DFT results

| compound | theory | remark | result |
|---|---|---|---|
| gas-phase ligand exchange Ni(CH2CHCH2)Cp + In(CH3)3 → Ni(CH3)Cp + In(CH2CHCH2)(CH3)2 | collision-limit rate theory on ωB97M-V//ωB97X-D3(BJ) | not checked against measurements; no saddle was found, and the real rate may be far lower; one step's saddle wasn't found in DFT; needs a change of spin, so may be far slower; another path, which needs no crossing of spins, may set the rate | log10 of an upper bound on the reaction probability per collision (100 °C, triplet path, high-pressure limit) -12.2; log10 of an upper bound on the reaction probability per collision (200 °C, triplet path, high-pressure limit) -9.2; log10 of an upper bound on the reaction probability per collision (300 °C, triplet path, high-pressure limit) -7.3; log10 of an upper bound on the reaction probability per collision (400 °C, triplet path, high-pressure limit) -5.9 |
| homogeneous gas-phase protolytic reaction between ScHCl2 and H2 producing ScH2Cl and HCl | collision-limit rate theory on ωB97M-V//ωB97X-D3(BJ) | this method missed its lab check on rates; no saddle was found, and the real rate may be far lower | log₁₀ of the upper-bound fraction of reactive collisions at 100 °C (infinite-pressure limit) -28.9; log₁₀ of the upper-bound fraction of reactive collisions at 200 °C (infinite-pressure limit) -22.6; log₁₀ of the upper-bound fraction of reactive collisions at 300 °C (infinite-pressure limit) -18.6; log₁₀ of the upper-bound fraction of reactive collisions at 400 °C (infinite-pressure limit) -15.7 |
| the gas-phase ligand exchange BHCl2 + BH3 → BH2Cl + BH2Cl | ωB97M-V//ωB97X-D3(BJ) | not checked against measurements; no saddle was found, and the real rate may be far lower | log₁₀ of the upper-bound fraction of reactive collisions at 400 °C (infinite-pressure limit) -0.1 |
| exchange reaction HfHI3(g) + BH3(g) → HfH2I2(g) + BH2I(g) | collision-limit rate theory on ωB97M-V//ωB97X-D3(BJ) | not checked against measurements; no saddle was found, and the real rate may be far lower; the pair may be trapped as a complex | log₁₀ of the upper-bound fraction of reactive collisions at 100 °C (infinite-pressure limit) -15.9; log₁₀ of the upper-bound fraction of reactive collisions at 200 °C (infinite-pressure limit) -12.2; log₁₀ of the upper-bound fraction of reactive collisions at 300 °C (infinite-pressure limit) -9.8; log₁₀ of the upper-bound fraction of reactive collisions at 400 °C (infinite-pressure limit) -8.1 |